At the vdW-DF-cx level, the (010) surface of TaW2Mo3 [Cmm2] (4.5 Å film) shows a work function of 4.32 eV.

At the LDA level, the (11-20) surface of HgZnSeTe [P3m1] (6.4 Å film) shows a surface energy of 0.31 J/m².

At the PBEsol level, a neutral La vacancy in BaMg4La [F-43m] (24-atom cell) shows a mean outward shift of the defect site's first shell of neighbours of 0.043 Å and a largest shift of a host atom of 0.126 Å.

At the revPBE level, the (0001) surface of Mo3TlTe3 [P63/m] (11.5 Å film) (remark: doubtful: it includes the strain energy of another functional's geometry) shows a surface energy of 0.65 J/m².

According to PBE+D3, a (10-10)-oriented surface of MgTe [P6_3mc] (4.0 Å film) has a theoretical smallest direct gap of 2.778 eV. In the lab, bulk MgTe (zincblende, F-43m) shows a band gap of 3.4 eV (direct, low temperature).

At the PBE level, MgCdAl2In2S8 [Imm2] shows an energy of mixing from MgCdIn4S8 and MgCdAl4S8 in the F-43m structure of 17.20 meV/atom.

At the LDA level, a 2D slab of AgScBr4 [P2/m] (1 layer) shows an electron affinity of 4.94 eV.

According to MACE-MPA-0 (machine-learned potential), Ga substituting for Sn in ThCoSn [P-62m] (1 in 9) has a substitution energy of 0.00 eV.

At the HSE06@PBE level, a (110) film of BP (about 8 Å thick, with As for the outermost P) shows an ionization energy of 5.59 eV.

According to PBE, a (100)-oriented surface of GeSc2Te4 [I-4m2] (8.7 Å film) has a theoretical smallest direct gap of 0.649 eV.

According to PBEsol, a neutral vacancy on the Ga sublattice (next to 3 C and 1 O) in Ga2CO [P3m1] (36-atom cell) has a mean outward shift of the defect site's first shell of neighbours of 0.143 Å and a largest shift of a host atom of 0.174 Å.

At the r2SCAN level, a neutral vacancy on the K sublattice in MgKP [P4/nmm] (24-atom cell) shows a largest spin moment on one atom of 0.106 μB.

At the LDA level, Al3InAs3Sb [Cm] shows an electron effective mass of 0.09 electron masses.

At the PBE level, α-Ta shows a lattice constant a of 3.320 Å, a density of 16.42 g/cm³, a mean distance to the nearest neighbour of 2.875 Å and a shortest distance between two atoms of 2.875 Å. Experimentally, Ta (Im-3m) has a = 3.3 Å (bcc, bulk) and a density of 16.65 g/cm³ (initial density of shock-compression samples).

According to PBE+D3(BJ), neutral In on the Se site (site 2 of 2) in 3R-InSe (28-atom cell, In-rich) (remark: doubtful) has a formation energy of 1.67 eV.

At the MACE-MPA-0+D3(BJ) (machine-learned potential) level, InScO3 [R-3] shows a bulk modulus of 168 GPa.

At the PET-OMAD-S (machine-learned potential) level, SnSi4GeC6 [Cm] shows a formation energy of 0.09 eV per atom.

At the PBE level, Bi on the S site (site 1 of 5) in Hg2Cd3S5 [R3m] (5% Bi) (remark: doubtful: the moment doesn't fit the electron count, so bands are partly filled on this k-mesh) shows a net spin moment of the cell of 0.696 μB and a largest spin moment on one atom of 0.326 μB.

At the r²SCAN+rVV10 level, a 2D slab of SnGePCl [Pmn2_1] (2 layers) shows an electron affinity of 4.59 eV.

According to PBE, a neutral vacancy on the O sublattice (next to 2 Mn and 1 Zn) in Mn3Zn2O8 [P6_3mc] (26-atom cell) (remark: doubtful: the moment doesn't fit the electron count, so bands are partly filled on this k-mesh) has a net spin moment of the cell of 19.04 μB and a largest spin moment on one atom of 3.305 μB.

According to MACE-MPA-0 (machine-learned potential), a (100)-oriented surface of Ni2LuB2C [I4/mmm] (3.4 Å film) has a surface energy of 2.02 J/m².

At the optB88-vdW level, a (110)-oriented surface of rock-salt LiCl (10.7 Å film) shows a surface energy of 0.55 J/m².

At the PBEsol level, Pb2Si3Ge5 [C2] shows a formation energy of 0.15 eV per atom.

According to LDA, PdAu [Pm-3m] (remark: doubtful) has a density of states within about 0.2 eV of the Fermi level of 0.649 states/eV per atom.